DFT results

HSE06 gives a (11-20)-oriented surface of Co2PdNi (P-6m2) (d_slab = 6.4 Å) (remark: doubtful: the cells may be in different spin or electronic states, so their differences needn't come from the stated change) a net magnetic moment of 1.34 μB/atom.